First-principles data

[HSE] 4H-CSi (P63mc), complex formed by a Cl dopant on a C site and a C vacancy (remark: Cl_C–v_C(+5) may not be converged): pair binding energy for Fermi level at the valence band maximum (positive means attraction) = -1.91 eV
[HSE] monoclinic HfO2, complex formed by a N dopant on an O site and a Sr dopant on a Hf site (remark: N_O–Sr_Hf(0) has rearranged away from the named sites; the host may rearrange around N_O–Sr_Hf(0)): pair binding energy for (N_{O}–Sr_{Hf})[0] formed from N_{O}[2+] + Sr_{Hf}[2-] (positive means attraction) = 1.59 eV
[HSE] Si, complex formed by substitutional Al and a Ni interstitial: pair binding energy for Fermi level at the valence band maximum (positive means attraction) = 0.78 eV, pair binding energy for Fermi level in the middle of the gap (positive means attraction) = 0.21 eV, pair binding energy for Fermi level at the conduction band minimum (positive means attraction) = 0.10 eV, pair binding energy for neutral pair from neutral constituents (positive means attraction) = 0.78 eV
[PBE0] InGaZnO4 (P2/m), Zn on Ga's site next to a vacancy of In, an ordered alloy (remark: Zn_Ga–v_In can rearrange into a lower defect): pair binding energy for (Zn_{Ga}–V_{In})[3-] formed from Zn_{Ga}[-] + V_{In}[2-] (positive means attraction) = -0.46 eV
[HSE] ordered Hf0.5Zr0.5O2 (Pc), complex formed by an Al dopant on a Zr site and a W dopant on a Hf site, an ordered alloy (remark: some electrons of Al_Zr–W_Hf(-4) may be the host's own; some electrons of W_Hf(-6) may be the host's own; W_Hf(-6) may not be converged; the host may rearrange around W_Hf(-6)): pair binding energy for Fermi level at the conduction band minimum (positive means attraction) = -0.47 eV
[r²SCAN] β-Ga2O3 (C2/m), complex formed by an In dopant on a Ga site and a Li interstitial: pair binding energy for (In_{Ga}–Li_{i})[+] formed from In_{Ga}[0] + Li_{i}[+] (positive means attraction) = 0.09 eV
[HSE] beta-N4Si3 (P63/m), complex formed by an O dopant on a N site and a P dopant on a Si site: pair binding energy for (O_{N}–P_{Si})[2+] formed from O_{N}[+] + P_{Si}[+] (positive means attraction) = -1.29 eV
[PBE0] alpha-quartz SiO2 (P3221), Hf on Si's site next to interstitial Cu (remark: the host may rearrange around Hf_Si–Cu_i(-1); the host may rearrange around Cu_i(-1)): pair binding energy for (Hf_{Si}–Cu_{i})[-] formed from Hf_{Si}[0] + Cu_{i}[-] (positive means attraction) = 1.01 eV
[PBE0] HfSiO4 (I41/amd), N on O's site next to Si on Hf's site: pair binding energy for (N_{O}–Si_{Hf})[3+] formed from N_{O}[3+] + Si_{Hf}[0] (positive means attraction) = 4.09 eV, pair binding energy for (N_{O}–Si_{Hf})[+] formed from N_{O}[+] + Si_{Hf}[0] (positive means attraction) = 1.85 eV, pair binding energy for (N_{O}–Si_{Hf})[0] formed from N_{O}[0] + Si_{Hf}[0] (positive means attraction) = 0.79 eV, pair binding energy for (N_{O}–Si_{Hf})[-] formed from N_{O}[-] + Si_{Hf}[0] (positive means attraction) = 0.89 eV, pair binding energy for (N_{O}–Si_{Hf})[2-] formed from N_{O}[-] + Si_{Hf}[-] (positive means attraction) = 0.58 eV, pair binding energy for (N_{O}–Si_{Hf})[3-] formed from N_{O}[-] + Si_{Hf}[2-] (positive means attraction) = -0.23 eV
[HSE] cubic BAs (F-43m), Be on B's site next to Be on B's site: pair binding energy for (Be_{B}–Be_{B})[0] formed from Be_{B}[-] + Be_{B}[-] + 2 h⁺ (positive means attraction) = 0.15 eV, pair binding energy for (Be_{B}–Be_{B})[-] formed from Be_{B}[-] + Be_{B}[-] + h⁺ (positive means attraction) = 0.01 eV, pair binding energy for (Be_{B}–Be_{B})[2-] formed from Be_{B}[-] + Be_{B}[-] (positive means attraction) = -0.44 eV
[r²SCAN] O4SiZr (I41/amd), complex formed by a F dopant on an O site and a N dopant on an O site: pair binding energy for (F_{O}–N_{O})[2+] formed from F_{O}[+] + N_{O}[+] (positive means attraction) = -0.24 eV, pair binding energy for (F_{O}–N_{O})[+] formed from F_{O}[+] + N_{O}[0] (positive means attraction) = 0.21 eV, pair binding energy for (F_{O}–N_{O})[0] formed from F_{O}[+] + N_{O}[-] (positive means attraction) = 0.61 eV
[HSE] Ge, complex formed by substitutional P and substitutional P: pair binding energy for (P_{Ge}–P_{Ge})[2+] formed from P_{Ge}[+] + P_{Ge}[+] (positive means attraction) = -0.68 eV, pair binding energy for (P_{Ge}–P_{Ge})[+] formed from P_{Ge}[+] + P_{Ge}[+] + e⁻ (positive means attraction) = -0.16 eV, pair binding energy for (P_{Ge}–P_{Ge})[0] formed from P_{Ge}[+] + P_{Ge}[+] + 2 e⁻ (positive means attraction) = 0.24 eV
[HSE] zincblende Si0.5Ge0.5, complex formed by a P dopant on a Si site and a H interstitial, an ordered alloy (remark: P_Si–H_i(+2) can rearrange into a lower defect; P_Si(+1) can rearrange into a lower defect): pair binding energy for (P_{Si}–H_{i})[2+] formed from P_{Si}[+] + H_{i}[+] (positive means attraction) = -0.34 eV
[HSE] A-type La2O3, complex formed by a Zr dopant on a La site and an O vacancy: pair binding energy for Fermi level at the host's own trapped hole's level (positive means attraction) = 0.59 eV, pair binding energy for Fermi level in the middle of the gap (positive means attraction) = 0.59 eV
[HSE] GaP, complex formed by a Cd dopant on a Ga site and a Cd dopant on a Ga site: pair binding energy for Fermi level at the valence band maximum (positive means attraction) = 0.21 eV, pair binding energy for Fermi level in the middle of the gap (positive means attraction) = -0.38 eV, pair binding energy for Fermi level at the conduction band minimum (positive means attraction) = -0.38 eV, pair binding energy for neutral pair from neutral constituents (positive means attraction) = 0.21 eV
[HSE] α-Al2O3 (R-3c), complex formed by a Ge dopant on an Al site and a Zn dopant on an Al site: pair binding energy for Fermi level at the valence band maximum (positive means attraction) = -0.36 eV, pair binding energy for Fermi level in the middle of the gap (positive means attraction) = 0.68 eV, pair binding energy for neutral pair from neutral constituents (positive means attraction) = 5.60 eV